Calculated properties

compound	space group	method	mean density of states in a window of roughly ±0.4 eV centred on EF [states/eV per atom]
Mo3Al2C	P4132	r2SCAN	0.628